Simulation summary

Formula & Space group & System & Method & Remark & Result \\
\hline
Dy$_{3}$AgGeS$_{7}$ & No. 173 & Sr on the Ag site (SrAg), under the most favorable growth conditions for the defect & r²SCAN with HSE06 band edges & - & defect formation energy of the +1 charge state for E$_{F}$ at the valence band edge 1.51 eV; defect formation energy of the 0 charge state for E$_{F}$ at the valence band edge 4.24 eV; defect formation energy of the -1 charge state for E$_{F}$ at the valence band edge 6.28 eV \\
zinc(II) selenide & - & diffusion of interstitial phosphorus, zinc-blende, singly negative & RPA+ on r²SCAN's orbitals & this method missed its lab check & 3D migration barrier 0.76 eV \\
ordered Zr$_{0.25}$Ti$_{0.75}$Sb & R3, No. 146 & (11-20)-oriented surface, terminated by Sb over TiSb and, on the other side, terminated by Sb over ZrSb & r²SCAN & - & mean surface energy γ 1.07 J/m²; average tensile surface stress (τ$_{11}$ + τ$_{22}$)/2 2.2 N/m \\
AgCuHgSiS4 & I-4 & (112) surface, ending in half a plane of S over S and AgCuHgSi, from the bulk band edges & HSE & - & electron affinity χ 5.1 eV \\
Zn$_{2}$Ag$_{2}$F$_{7}$ & Fd-3m, No. 227 & (110)-oriented surface, terminated by half a layer of F over half a layer of AgZn, half a layer of F and AgZnF$_{3}$ & r²SCAN & - & shift of the outer F atoms toward the vacuum, relative to the slab midplane -0.20 Å \\
Y2Fe17C3 & R-3m & (10-11) surface, ending in Fe over Fe and Fe4C and, on the other side, ending in 2 Fe over YFe2 & r²SCAN & - & mean surface energy γ 2.34 J/m²; average tensile surface stress (τ$_{11}$ + τ$_{22}$)/2 1.1 N/m \\
Ca6HfO8 & Fm-3m & N on O's site, site 24e at 0.22 0 0 & r²SCAN with HSE06 band edges & - & unpaired-spin count for q = +3 0.00; unpaired-spin count for q = +2 1; unpaired-spin count for q = +1 2; unpaired-spin count for q = 0 1; unpaired-spin count for q = -1 0.00 \\
Y$_{5}$Gd$_{11}$O$_{24}$ & C2, No. 5 & (001)-oriented surface, terminated by GdO$_{3}$ over GdY, from the bulk band edges & HSE & - & ionisation energy 5.6 eV \\